Simulation summary

compound & symmetry & method & result \\
\hline
HfZr2Zn2 & P4/mbm, no. 127 & r²SCAN & computed energy band gap 0.00 eV \\
CuGa5Te8 & P-42m, no. 111 & r²SCAN+rVV10 & mean atoms-in-molecules (AIM) charge on Cu 0.19 e; mean atoms-in-molecules (AIM) charge on Ga 0.67 e; mean atoms-in-molecules (AIM) charge on Te -0.44 e \\